DFT results

1. silicon carbide (SiC) (space group P-6m2, #187): DFT (LDA) (remark: doubtful: it includes the strain energy of another functional's geometry) energy relative to the P63mc (form 1) structure 1283 meV/atom